Computed values

According to DFT (PBEsol), the point defect Ag_Zn (next to 4 Mn and 8 Zn) in MnAuZn6 (space group P4/mmm) (doped with 4.17% silver) has a density of states N(E) averaged over approximately EF ± 0.4 eV of 0.345 states/eV per atom, a degree of spin polarisation around EF of -20.22 %, a net magnetic moment of the simulation cell (spin only) of 12.49 μ_B and a highest spin magnetic moment among all atomic sites of 3.095 μ_B.

According to rVV10, the neutral point defect V_P in CaMgP (space group I4/mmm) (30-atom cell, chemical potentials of the pure elements) (remark: doubtful: it includes the strain energy of another functional's geometry) has an energy of formation of 3.44 eV.

According to r2SCAN meta-GGA, the point defect Rh_Ir in Ba2IrO6 (space group P63mc) (1/4 substitution) has an a-axis lattice constant of 5.731 angstrom, a lattice constant c of 9.333 angstrom, a mean distance between the dopant and its 6 nearest neighbours of 1.915 angstrom and a change in cell volume per atom of 0.696 %.

According to MACE-MPA-0 (machine-learned potential), Zn substituting for Ag in RbAg2PS2Se2 (space group C2) (1 in 8) has a substitutional energy of -0.54 eV.

At the HSE12 level, the (11-20) surface of MgPbF6 (space group R-3) (8.0 Å film) shows an ionisation energy of 11.23 eV.

According to r2SCAN meta-GGA, the neutral point defect V_Zr (14-fold site) in Zr5AgIn3 (space group P63/mcm) (36-atom cell, chemical potentials of the pure elements) has an energy of formation of 2.52 eV.

According to r2SCAN meta-GGA, the TaIr(001) surface (space group I41/amd) (film 10.4 angstroms in thickness) has an electron work function of 4.40 eV.

According to HSEsol, the Co4Ni3(0001) surface (space group P63/m) (film 7.9 angstroms in thickness) (remark: doubtful: it includes the strain energy of another functional's geometry) has a surface formation energy of 1.88 J/m².

At the r2SCAN+SOC level, a neutral In-on-Cu antisite (site 2 of 2) in Cu6InGa (space group P-6m2) (24-atom cell) shows a density of states N(E) averaged over approximately EF ± 0.4 eV of 0.287 states/eV per atom.

At the CAM-B3LYP level, Sr2MgPoO6 (space group C2/m) shows a calculated HOMO-LUMO energy gap ΔEHL of 5.886 eV.

At the HSE06 hybrid DFT level, the point defect Hf_V in tetragonal scheelite bismuth vanadium tetraoxide (1/4 substitution) shows a calculated largest Eg near the Fermi energy of 2.502 eV and a calculated HOMO-LUMO energy gap ΔEHL of 0.000 eV.

At the r2SCAN meta-GGA level, ScPd9Ag2 (space group P4/mmm) shows an a-axis lattice constant of 3.964 angstrom and a lattice constant c of 11.86 angstrom.

According to HSE06 hybrid DFT, the point defect Sn_Ga in Sc4RuCu2Ga (space group R-3m) (1/4 substitution) has a substitutional energy of -0.03 eV.

At the HISS level, SnGe13 (space group P1) shows a density of states N(E) averaged over approximately EF ± 0.4 eV of 0.004 states/eV per atom.

At the PET-MAD-S 1.6 (machine-learned potential) level, the Ag2HgGeSeTe3(010) surface (space group Cm) (film 8.9 angstroms in thickness) shows a surface formation energy of 0.28 J/m².

According to HSEsol, the CoCu7(010) surface (space group P21/m) (film 3.7 angstroms in thickness) (remark: doubtful) has a degree of spin polarisation around EF of 13.56 %.